First-principles data

When ordered Zr₀.₂₅Ti₀.₇₅O₂ (space group #8) (pressure: 5 GPa) is calculated with DFT-HSE06, the theoretical minimum direct band gap is 4.641 eV.

When WP (space group #186) is calculated with DFT-PBE, the density of states N(E) averaged over approximately EF ± 0.2 eV is 0.650 states/eV per atom, the ⟨vF⟩ is 4.596 10⁵ m/s and the relative energy E_rel vs. the WC-type polymorph is 535.7 meV per atom.

When α-BeCl₂ (-2% equibiaxial strain in (100)) is calculated with r2SCAN+D3(BJ), the average electron effective mass is 0.60 m0.

When ordered Si₀.₅Ge₀.₅ (space group #166) (+0.75% equibiaxial strain in (0001)) is calculated with DFT-PBEsol, the hole effective mass mh* harmonically averaged over directions is 0.095 m0, the E_strained − E_unstrained is 1.438 meV per atom and the mean in-plane stress (negative in compression) is 1.415 GPa.